crystal; symmetry; functional; result; experiment
cubic YbTh31; Pm-3m, cubic; GGA-PBEsol; "density 12.62 g/cm³; energy above competing phases 16 meV/atom; states at Fermi level 1.31 per eV per atom"; -
tetragonal La2Zn3Ga5; P-4m2, tetragonal; r²SCAN; "density 6.97 g/cm³; energy above competing phases -8 meV/atom; cohesive energy 3.24 eV/atom; states at Fermi level 0.22 per eV per atom"; -
orthorhombic SrAu2SnS4; C2221, orthorhombic; r²SCAN; "density 6.13 g/cm³; energy above competing phases 17 meV/atom; cohesive energy 3.78 eV/atom"; -
orthorhombic perovskite strontium hafnate; Pnma, orthorhombic; r²SCAN; "density 7.64 g/cm³; energy above competing phases -49 meV/atom; cohesive energy 6.99 eV/atom"; density = 7.6 g/cm³ (orthorhombic perovskite)
tetragonal FeRh4; I4/m, tetragonal; r²SCAN; "density 11.48 g/cm³; energy above competing phases 29 meV/atom; cohesive energy 5.35 eV/atom; states at Fermi level 1.08 per eV per atom"; -
orthorhombic PbTeO4 (lead tellurate); Pbcn, orthorhombic; r²SCAN; "density 6.94 g/cm³; energy above competing phases 10 meV/atom; cohesive energy 3.93 eV/atom"; -
orthorhombic Cu2MgSiTeSe3; Pmn21, orthorhombic; r²SCAN+rVV10; "density 4.91 g/cm³; energy above competing phases 61 meV/atom; cohesive energy 3.71 eV/atom"; -
orthorhombic Y2Ir3Ge5; Ibam, orthorhombic; r²SCAN; "density 10.35 g/cm³; energy above competing phases -2 meV/atom; cohesive energy 5.68 eV/atom; states at Fermi level 0.34 per eV per atom"; -
kesterite-type CZTS; -; r²SCAN; "density 4.60 g/cm³; energy above competing phases 3 meV/atom; cohesive energy 3.60 eV/atom"; density = 4.6 g/cm³ (kesterite, X-ray density from cell and atomic weights, approximate)
Ta3Cr8Al; P3m1; r²SCAN; "density 10.18 g/cm³; energy above competing phases 145 meV/atom; cohesive energy 4.52 eV/atom; states at Fermi level 0.51 per eV per atom"; -
orthorhombic LaAgSi2; Cmcm, orthorhombic; GGA-PBEsol; "density 6.37 g/cm³; energy above competing phases -11 meV/atom; states at Fermi level 0.27 per eV per atom"; -
Sc5Pt3; P63/mcm; r²SCAN; "density 8.68 g/cm³; energy above competing phases 29 meV/atom; cohesive energy 5.72 eV/atom; states at Fermi level 0.91 per eV per atom"; -